formula	symmetry	case	method	remark	result
AlCa2GeAs	P-1, No. 2	v(As)⁰, 30-atom cell, μ_i = μ_i(pure element)	LAK	doubtful: it includes the strain energy of another functional's geometry	energy of formation 3.15 eV
ZnMg2O3	P42/mmc, No. 131	Li(Zn), substituted fraction x = 1/4	DFT-PBEsol	-	M_tot per cell 1 μB; largest atomic spin magnetic moment 0.121 μB
Zn7Au4Ca3	P-1, No. 2	-	rev-vdW-DF2	-	DOS within ~0.4 eV of E_F 0.403 states/eV per atom
(110)-oriented Al4Cu3Co surface	P4/mmm, No. 123	4.1 Å thick film	DFT-PBEsol	-	surface energy σ 1.50 J/m^2
ThZn4	I4/mmm	(100) surface, 8.4 Å film	HSEsol	-	workfunction 4.03 eV
SnNi2As	Pmmn, No. 59	-	mBEEF	-	DOS within ~0.2 eV of E_F 0.506 states/eV per atom
Ru4CoAl5	P4/mmm	-	DFT-r2SCAN	-	theoretical band-gap energy 0.00 eV
AlMn3B4	Pmmm, No. 47	Ga(B) (8-fold site), substituted fraction x = 1/16	GAM	-	DOS within ~0.4 eV of E_F 0.548 states/eV per atom; spin polarisation of the electronic states near the Fermi level 9.64 %; M_tot per cell 17.99 μB; largest atomic spin magnetic moment 2.082 μB